DFT results

Task: estimate the r²SCAN result for EuRh$_3$B$_2$ [P6/mmm, #191].
Answer: formation energy from the elements -0.7 eV atom⁻¹